First-principles data

According to r²SCAN+rVV10, rhombohedral Pd₃Se₄ [R3̄m] has a K/μ of 2.57, a longitudinal sound velocity of 3.64 km s⁻¹, a shear wave velocity of 1.84 km s⁻¹, a Debye velocity of 2.06 km s⁻¹, a T_Debye of 228 K and a lower limit of lattice thermal conductivity of 0.56 W/m·K.

At the r2SCAN meta-GGA level, orthorhombic LaZr₂F₁₁ [Ibam] shows a K/μ of 1.93, a longitudinal sound velocity of 6.00 km s⁻¹, a shear wave velocity of 3.32 km s⁻¹, a Debye velocity of 3.70 km s⁻¹, a T_Debye of 439 K and a lower limit of lattice thermal conductivity of 1.1 W/m·K.

According to r²SCAN+U, triclinic NiAsO₂ [P1] has a K/μ of 2.27, a longitudinal sound velocity of 5.05 km s⁻¹, a shear wave velocity of 2.66 km s⁻¹, a Debye velocity of 2.97 km s⁻¹, a T_Debye of 372 K and a lower limit of lattice thermal conductivity of 1.0 W/m·K.

According to r2SCAN meta-GGA, hexagonal Sr₅Ir₃O₁₂ [P6̄2m] (remark: metallic, and in good metals electrons carry most of the heat) has a K/μ of 2.00, a longitudinal sound velocity of 5.34 km s⁻¹, a shear wave velocity of 2.92 km s⁻¹, a Debye velocity of 3.26 km s⁻¹, a T_Debye of 404 K and a lower limit of lattice thermal conductivity of 1.1 W/m·K.

According to r2SCAN meta-GGA, tetragonal FeNi₂Rh₅ [I4/mmm] (remark: metallic, and in good metals electrons carry most of the heat) has a K/μ of 2.09, a longitudinal sound velocity of 5.93 km s⁻¹, a shear wave velocity of 3.21 km s⁻¹, a Debye velocity of 3.58 km s⁻¹, a T_Debye of 454 K and a lower limit of lattice thermal conductivity of 1.2 W/m·K.

According to r2SCAN meta-GGA, tetragonal Mg₂Ag₉Sn [P4/mmm] (remark: metallic, and in good metals electrons carry most of the heat) has a K/μ of 3.31, a longitudinal sound velocity of 3.75 km s⁻¹, a shear wave velocity of 1.74 km s⁻¹, a Debye velocity of 1.96 km s⁻¹, a T_Debye of 223 K and a lower limit of lattice thermal conductivity of 0.59 W/m·K.

At the r2SCAN meta-GGA level, tetragonal Ni₃Cu [I4/mmm] (remark: metallic, and in good metals electrons carry most of the heat) shows a K/μ of 2.32, a longitudinal sound velocity of 5.90 km s⁻¹, a shear wave velocity of 3.08 km s⁻¹, a Debye velocity of 3.45 km s⁻¹, a T_Debye of 466 K and a lower limit of lattice thermal conductivity of 1.4 W/m·K.

According to r2SCAN meta-GGA, BaCaLa2Ru [P4/mmm] (remark: metallic, and in good metals electrons carry most of the heat) has a K/μ of 1.92, a longitudinal sound velocity of 3.36 km s⁻¹, a shear wave velocity of 1.86 km s⁻¹, a Debye velocity of 2.07 km s⁻¹, a T_Debye of 185 K and a lower limit of lattice thermal conductivity of 0.35 W/m·K.

According to r²SCAN+rVV10, trigonal La₃Bi₂Te [P3̄m1] (remark: metallic, and in good metals electrons carry most of the heat) has a K/μ of 1.81, a longitudinal sound velocity of 3.58 km s⁻¹, a shear wave velocity of 2.02 km s⁻¹, a Debye velocity of 2.25 km s⁻¹, a T_Debye of 204 K and a lower limit of lattice thermal conductivity of 0.39 W/m·K.

According to r2SCAN meta-GGA, hexagonal BaGa₄O₇ [P6₃/m] has a K/μ of 2.13, a longitudinal sound velocity of 6.53 km s⁻¹, a shear wave velocity of 3.51 km s⁻¹, a Debye velocity of 3.92 km s⁻¹, a T_Debye of 499 K and a lower limit of lattice thermal conductivity of 1.4 W/m·K.

At the r²SCAN+U level, orthorhombic NiSO₄ [Pmn2₁] shows a K/μ of 1.71, a longitudinal sound velocity of 6.42 km s⁻¹, a shear wave velocity of 3.68 km s⁻¹, a Debye velocity of 4.08 km s⁻¹, a T_Debye of 556 K and a lower limit of lattice thermal conductivity of 1.6 W/m·K.

According to r2SCAN meta-GGA, rhombohedral Ba₈PtAu₄ [R3̄m] (remark: metallic, and in good metals electrons carry most of the heat) has a K/μ of 2.07, a longitudinal sound velocity of 2.24 km s⁻¹, a shear wave velocity of 1.21 km s⁻¹, a Debye velocity of 1.36 km s⁻¹, a T_Debye of 114 K and a lower limit of lattice thermal conductivity of 0.21 W/m·K.

At the r2SCAN meta-GGA level, tetragonal ordered In₀.₅Al₀.₅P [P4̄m2] shows a K/μ of 1.89, a longitudinal sound velocity of 6.05 km s⁻¹, a shear wave velocity of 3.37 km s⁻¹, a Debye velocity of 3.75 km s⁻¹, a T_Debye of 393 K and a lower limit of lattice thermal conductivity of 0.88 W/m·K.

At the r2SCAN meta-GGA level, trigonal CaMgZn₂Ga₂ [P3̄m1] (remark: metallic, and in good metals electrons carry most of the heat) shows a K/μ of 1.50, a longitudinal sound velocity of 4.80 km s⁻¹, a shear wave velocity of 2.85 km s⁻¹, a Debye velocity of 3.16 km s⁻¹, a T_Debye of 351 K and a lower limit of lattice thermal conductivity of 0.81 W/m·K.

According to r²SCAN+rVV10, monoclinic C₄H₁₀O₆Zn [C2/c] has a K/μ of 2.29, a longitudinal sound velocity of 3.84 km s⁻¹, a shear wave velocity of 2.02 km s⁻¹, a Debye velocity of 2.26 km s⁻¹, a T_Debye of 328 K and a lower limit of lattice thermal conductivity of 1.0 W/m·K.

According to r2SCAN meta-GGA, RbZn2(SeO3)2(OH) [P-1] has a K/μ of 1.92, a longitudinal sound velocity of 3.09 km s⁻¹, a shear wave velocity of 1.71 km s⁻¹, a Debye velocity of 1.91 km s⁻¹, a T_Debye of 230 K and a lower limit of lattice thermal conductivity of 0.59 W/m·K.